Simulation summary

When ThRhGe in Cmcm, No. 63 is calculated with r2SCAN, the theoretical band gap is 0.00 eV.